Computed values

Task: estimate the LAK on r²SCAN geometries result for interstitial H (charge 0; as H on metal; nearest metals Zn at 1.7 Å, Zn at 1.8 Å, Ga at 2.9 Å, Ga at 3.0 Å and In at 3.1 Å) in a-In–Ga–Zn–O with cation ratio In:Ga:Zn = 1:4:1 (remark: not checked against measurements; a learned potential made the glass; the structure isn't a minimum in HSE06; this form is never the stable one in HSE06).
Answer: standard deviation σ of the entire In, Ga and H hyperfine pattern in ESR 14.6 mT, square root of the second central moment of the full EPR spectrum due to In, Ga and H hyperfine interactions without the nucleus contributing most 5.5 mT and fractional spin participation ratio in a supercell of approximately 170 atoms 0.043

Task: estimate the transition-state theory on rev-vdW-DF2//r²SCAN+rVV10 result for methoxo(methyl)bis(methylcyclopentadienyl)hafnium adsorbed on a full inhibitor layer of butylphosphonic acid (bound by BuPO3H2 + OH* → PC4H10O3* + H2O; 3.3 per nm²) on a-HfO2 with a surface OH coverage of 6.7 per nm² (1.19 nm² cell) (remark: not checked against measurements; one patch of a glass that a learned potential made; with estimated vibrations).
Answer: Arrhenius E_a for molecular desorption at 250 °C 0.70 eV, log10[k_des,mol (s⁻¹)] at 150 °C 10.4, log10[k_des,mol (s⁻¹)] at 250 °C 12.0 and log10[k_des,mol (s⁻¹)] at 350 °C 13.1

Q: What does DD-r²SCAN give for the complex formed by substitutional B on the Ga site and a vacancy on the Ga sublattice (B_Ga–V_Ga) in α-GaN (net spin 1 μB at charge -2 and 0 μB at charge -3)?
A: The ΔQ (-2/-3) is 1.56 amu^½ Å and the maximum atomic displacement between charge states -2 and -3 is 0.12 angstrom.

Q: What does RPBE//rev-vdW-DF2 give for the reaction Ti(CH3NCH2)(N(CH3)2)* → Ti(N(CH3)2)* + CH3NCH2* on Al-terminated γ-TiAl(110) (remark: may include the slab's own magnetism)?
A: The energy barrier for the surface reaction from the adsorbed initial state is 1.77 eV.

Task: estimate the PBE0-D3(BJ)//ωB97X-D3(BJ) result for the reaction SI(g) → S(g) + I(g) (remark: not checked against measurements).
Answer: BDE at 0 K 2.34 eV

Q: What does HSE06 on r²SCAN geometries give for an O atom (bonded to 2 In and 1 Zn at 1.99 to 2.10 Å) in amorphous In-Zn-O with In:Zn = 1:5 (defect-free, quenched sample 2) (remark: such values missed their lab check; a learned potential made the glass)?
A: The NQCC C_Q for ¹⁷O is -4.79 MHz.

Q: What does ωB97M-V//ωB97X-D3(BJ) give for the gas-phase oxidative addition Ir(EtCp) + Si2H6 → Ir(EtCp)(SiH3)2 (remark: this method missed its lab check on transition metals' reaction enthalpies; strong spin-orbit coupling is left out)?
A: The Δ_rH(298 K) is -356.4 kJ/mol, the ΔG of reaction at 100 °C and 1 bar is -287.7 kJ/mol, the ΔG of reaction at 200 °C and 1 bar is -268.5 kJ/mol, the ΔG of reaction at 300 °C and 1 bar is -249.2 kJ/mol and the ΔG of reaction at 400 °C and 1 bar is -230.1 kJ/mol.

Q: What does DFT (LDA) give for (Al, Si)-codoped Hf0.5Zr0.5O2 in the antipolar Pbca structure (6.25% and 3.12% cation substitution, respectively, with compensating vacancies at 1.56% of O sites) (stress-free, one quasi-random Zr15Hf14Al2SiO63 cell) (remark: not checked against measurements)?
A: The smallest pseudocubic lattice constant is 4.963 angstrom, the median of the three pseudocubic lattice parameters is 5.002 angstrom and the length of the longest pseudocubic cell edge is 5.137 angstrom.

Q: What does r²SCAN on r²SCAN+rVV10 geometries give for an F atom (bonded to Si of the surface) of reacted SiF4 (split into F3Si (on Si) and F (on Si)) on bare Si(100) slab with p(2×2) dimer buckling (coverage 0.85 per nm²) (remark: other products may be lower)?
A: The Bader atomic charge q(F) in the electronic ground state is -0.86 e, the q_Bader(F) with the core hole (hole charge included) is -0.06 e and the Bader electrons gained by the adsorbate upon core-hole creation (overestimates the charge transfer) is -0.08.

Task: estimate the r²SCAN+rVV10 result for epitaxial W strained to the in-plane lattice of Re(0001) (1 monolayer).
Answer: electronic work function (EWF) 5.50 eV, minimum first-layer–substrate Re distance 2.79 angstrom, net atomic charge from Bader analysis, per first-layer atom 0.12 e, absolute Hirshfeld spin moment per atom of the top layer 0.00 Bohr magnetons and ε_d − E_F (top layer) 0.26 eV

Q: What does PBEsol on rescaled r²SCAN geometries give for an O interstitial defect (O_i) in Mo3Al (#223) (another low site, O next to 1 Al and 2 Mo, 1.41 Å from the nearest ideal Al site) (remark: not checked against measurements)?
A: The energy above the r2SCAN ground-state configuration (O coordinated by 1 Al and 3 Mo, ZPE not included) is 0.14 eV.

Task: estimate the transition-state theory on r²SCAN+rVV10 result for the reaction MoO2Cl2 → MoO2Cl* + Cl* at a full inhibitor layer of ethanol (bound by EtOH → C2H5O* + ½ H2; 5.9 per nm²), less one molecule per cell, on bare Mo(110) (1.54 nm² cell, gas at 10 Pa) (remark: not checked against measurements; an unconfirmed saddle; the product can fall back, so it assumes a further step that takes 1 s; the reference layer relaxed to a lower form; with estimated vibrations).
Answer: log10 of the net rate per site in s⁻¹ at 250 °C, ignoring competing reactions 0.8, log10 of the net rate per site in s⁻¹ at 400 °C, ignoring competing reactions 0.6 and log10 of the net rate per site in s⁻¹ at 550 °C, ignoring competing reactions 0.5

Q: What does r²SCAN molecular dynamics give for one impact of a neutral 35 eV Ar atom on non-crystalline SiO2 having 1.4 free OH groups per nm² of surface (incident along the normal, aimed at a point 0.1 Å from the highest Si atom, on a line that passes 1.28 Å from O at the top and 1.96 Å from H 0.1 Å above the top, slab at 0 K, depths below the host's highest atom, negative above it) (remark: one trajectory, not a mean; a learned potential made the glass)?
A: The E_kin,proj(t = 1 fs) is 35.01 eV, the E_kin,proj(t = 6 fs) is 34.85 eV, the E_kin,proj(t = 11 fs) is 33.52 eV, the E_kin,proj(t = 16.3 fs) is 27.72 eV, the E_kin,proj(t = 22.5 fs) is 13.71 eV and the E_kin,proj(t = 24 fs) is 9.16 eV.

Task: estimate the HSE06 on r²SCAN geometries result for an O atom (neighbours Ga at 1.82 Å (which has 4 O), Ga at 1.86 Å (4 O), In at 2.16 Å (4 O); 2.82 Å from the defect) at interstitial H (charge -1; as H on metal; nearest metals In at 1.7 Å, Ga at 2.5 Å, Ga at 2.6 Å, Zn at 3.2 Å and Ga at 3.3 Å) in a-In–Ga–Zn–O with cation ratio In:Ga:Zn = 2:2:1 (remark: such values missed their lab check; a learned potential made the glass; usually not the lowest form at this charge; includes a lasting rearrangement of the glass).
Answer: NQCC C_Q for ¹⁷O 5.91 MHz and EFG tensor asymmetry 0.41

Q: What does RPBE//rev-vdW-DF2 give for Ru(C6H6)(chd) adsorbed on Ru(0001) precovered with 3.8 NH per nm² (1.59 nm² cell, chd: 1,3-cyclohexadiene) (remark: the same calculation in rev-vdW-DF2 missed its lab check on clean surfaces)?
A: The adsorption energy (negative values indicate binding) is 0.91 eV and the change in adsorbate binding energy from the clean surface (positive = weakened, negative = strengthened) is 0.71 eV.

Q: What does LAK on r²SCAN geometries give for an In atom (bonded to 5 O at 2.08 to 2.25 Å) in a-In–Ga–Zn–O with cation ratio In:Ga:Zn = 2:1:1 (defect-free, quenched sample 6) (remark: such values missed their lab check, which had only other elements; a learned potential made the glass)?
A: The ¹¹⁵In quadrupolar coupling constant C_Q is -166 MHz.